DFT results

the gas-phase reaction SiH3OH → SiH2OH + H by a collision-limit estimate on ωB97M-V//PBE0-D3(BJ) with Lindemann falloff (remark: not checked against measurements) -> log10 of the upper limit to the rate constant in s⁻¹ at 300 °C in 100 Pa of N2 -19.6
gas-phase reaction CH3CH2OH → CH2OH + CH3 by a collision-limit estimate on ωB97M(2)//PBE0-D3(BJ) with Lindemann falloff (remark: not checked against measurements) -> log10 of the upper limit to the rate constant in s⁻¹ at 300 °C in 100 Pa of N2 -15.2
the gas-phase reaction Nb((CH3)3CN)(N(CH3)2)3 → Nb(N(CH3)2)3 + (CH3)3CN by a collision-limit estimate on CCSD(T)//PBE0-D3(BJ) with Lindemann falloff (remark: not checked against measurements; a species has a lower, rearranged form) -> log10 of the upper limit to the rate constant in s⁻¹ at 300 °C in 100 Pa of N2 -31.3
the gas-phase reaction WOI4 → WI4 + O by a collision-limit estimate on PBE0-D3(BJ) with Lindemann falloff (remark: not checked against measurements) -> log10 of the upper limit to the rate constant in s⁻¹ at 300 °C in 100 Pa of N2 -31.1
gas-phase reaction Rh(C2H4)2Cp → Rh(C2H4)Cp + C2H4 by a collision-limit estimate on r2SCAN-D4//PBE0-D3(BJ) with Lindemann falloff (remark: not checked against measurements) -> log10 of the upper limit to the rate constant in s⁻¹ at 300 °C in 100 Pa of N2 1.7
gas-phase reaction Al(CH3CH(CH2)CH3)F2 → Al(CH3CH(CH2)CH3)F + F by a collision-limit estimate on ωB97M-V//PBE0-D3(BJ) with Lindemann falloff (remark: not checked against measurements) -> log10 of the upper limit to the rate constant in s⁻¹ at 300 °C in 100 Pa of N2 -43.0
gas-phase reaction TiI4 → TiI3 + I by a collision-limit estimate on PBE0-D3(BJ) with Lindemann falloff (remark: not checked against measurements) -> log10 of the upper limit to the rate constant in s⁻¹ at 300 °C in 100 Pa of N2 -5.7
gas-phase reaction RuOF2 → RuF2 + O by a collision-limit estimate on ωB97M(2)//PBE0-D3(BJ) with Lindemann falloff (remark: not checked against measurements; a ground state's spin is unsure; spin-orbit coupling is treated only roughly; the products need a change of spin) -> log10 of the upper limit to the rate constant in s⁻¹ at 300 °C in 100 Pa of N2 -27.6